Crystal, Space group, Functional, Result
InKFr2H2F4, No. 139, r²SCAN, density 5.577 g/cm³; mean distance to the nearest neighbour 2.327 Å; lattice constant a 6.775 Å; lattice constant c 8.797 Å; mean distance from the In site to its 6 nearest neighbours 2.069 Å
VZrN, No. 156, r²SCAN, density 6.503 g/cm³; mean distance to the nearest neighbour 2.117 Å; lattice constant a 3.076 Å; lattice constant c 4.866 Å; mean distance from the Zr site to its 3 nearest neighbours 2.246 Å
Na2BiInTe4, P2/m, r²SCAN, density 5.758 g/cm³; mean distance to the nearest neighbour 3.098 Å; lattice constant a 7.611 Å; lattice constant b 4.392 Å; lattice constant c 8.001 Å; β of the conventional cell 108.4 °
VW2Si2Ge, No. 65, r²SCAN, density 10.63 g/cm³; mean distance to the nearest neighbour 2.510 Å; lattice constant a 3.281 Å; lattice constant b 4.467 Å; lattice constant c 11.67 Å; mean distance from the W site to its 12 nearest neighbours 2.790 Å